Computed values

According to r2SCAN, Ag4Zn2Sn2S2Te5I (P1, triclinic) (two solute atoms near each other) has a lattice parameter a of 8.770 Å, a lattice constant b of 11.59 Å, a lattice parameter c of 11.45 Å and a d_min(I–I) of 3.857 Å.
According to DSH, a neutral magnesium monovacancy (V_{Mg}) (site 1 of 3) in ordered Mg0.375Cd0.625Te (Pm, monoclinic) (periodic cell with 32 atoms) has a calculated largest energy gap near the Fermi level of 1.399 eV, a net spin magnetic moment per cell of 2 Bohr magnetons and a maximum local spin moment of 0.375 Bohr magnetons.
At the HSE06 level, a neutral oxygen monovacancy (V_{O}) in trimanganese tetroxide (I41/a, tetragonal) (O-rich environment, 28 atoms per supercell) (remark: doubtful: it includes the strain energy of another functional's geometry) shows a formation enthalpy of 4.16 eV.
According to r2SCAN, a slab model of the (010) surface of VMo3 (film thickness ~9 Å, {110}-oriented with respect to the parent cubic axes) (remark: doubtful) has a DOS near E_F (about ±0.2 eV) of 0.736 states/eV per atom.
According to PBEsol, ZnCdV2O7 (C2, monoclinic) has an electron effective mass of 1.83 m₀.
According to r2SCAN, KInSe (Cmcm, orthorhombic) has an average volume per atom of 31.5 Å3/atom.
At the GW (G0W0 from PBEsol) level, the (001) lithia surface (P42/mnm, tetragonal) (film 13.8 angstroms in thickness) shows a calculated lowest direct band-gap energy E_dir of 5.382 eV.
According to HSEsol, the (110) Sc3RuPt2 surface (P4/mmm, tetragonal) (film 9.3 angstroms in thickness) (remark: doubtful: it includes the strain energy of another functional's geometry) has a surface energy σ of 1.80 J/m^2.
According to r2SCAN-L, the (110) surface of V9Mo (C2/m) (8.0 Å film) (remark: doubtful: it includes the strain energy of another functional's geometry) has a surface energy σ of 2.75 J/m^2.
At the r2SCAN level, a neutral H interstitial in Y6BiP2Te3 (P-1) (36-atom cell) shows a DOS near E_F (about ±0.4 eV) of 0.297 states/eV per atom.
At the PBEsol level, SrAg2Te2 (P-3m1, trigonal) (remark: without LO-TO splitting) shows a top zone-centre optical mode of 131 cm^-1.
Experiment gives bulk AlP (zincblende, F-43m) a smallest direct gap of 3.63 eV (at zone centre, extrapolated to 0 K). According to HSE06, the (001) aluminium phosphide surface (P42/mnm, tetragonal) (film 15.6 angstroms in thickness) has a calculated lowest direct band-gap energy E_dir of 2.619 eV.
According to HSE12, the (010) surface of MnCu2Zn6 (C2/m) (3.8 Å film) (remark: not the ground state) has a calculated bandgap of 0.00 eV.
According to PBEsol, a neutral indium-on-magnesium antisite (In_{Mg}) in MgInBr3 (Pnma, orthorhombic) (periodic cell with 40 atoms) has a calculated largest energy gap near the Fermi level of 0.744 eV and a calculated gap between the highest occupied and lowest unoccupied levels of 0.000 eV.
According to HISS, the (010) surface of Ag2CrGaF8 (Cmmm) (7.6 Å film) has a net spin moment of 0.25 μB/atom.
At the HSE06 level, Ta6MoC7 (C2/m, monoclinic) shows a DOS near E_F (about ±0.4 eV) of 0.271 states/eV per atom.
According to HSE06, a neutral uranium monovacancy (V_{U}) in UCu5 (F-43m, cubic) (periodic cell with 24 atoms) (remark: doubtful: the cells may be in different spin or electronic states, so their differences needn't come from the stated change) has a net spin magnetic moment per cell of 6.532 Bohr magnetons.
According to rev-vdW-DF2, As substituting for Nb in WC-type NbN (P-6m2) (1 in 18) (remark: doubtful: it includes the strain energy of another functional's geometry) has a ΔE_sub of 4.90 eV.
At the r2SCAN level, GaAlBAs3 (Cm, monoclinic) (remark: doubtful) shows an electron effective mass of 0.27 m₀.
At the r2SCAN level, the (11-20) Sc4InBiN2 surface (P-6m2, hexagonal) (film 4.9 angstroms in thickness) shows a surface energy σ of 1.31 J/m^2.
According to MS2, Ca3GeS4 (Pmm2, orthorhombic) has a calculated largest energy gap near the Fermi level of 1.359 eV and a calculated gap between the highest occupied and lowest unoccupied levels of 1.359 eV.
According to HSE12, an indium-for-tin substitution (In_{Sn}) in Ca2Pd4SnSi3 (P-4m2, tetragonal) (1 out of 4) has a DOS near E_F (about ±0.4 eV) of 0.342 states/eV per atom.
According to HSE06@PBE, lanthanum yttriate (P3m1, trigonal) has a calculated largest energy gap near the Fermi level of 5.808 eV and a calculated gap between the highest occupied and lowest unoccupied levels of 5.808 eV.
According to HSE06, Sc5AsSe5 (C2/m) has a calculated bandgap of 0.00 eV.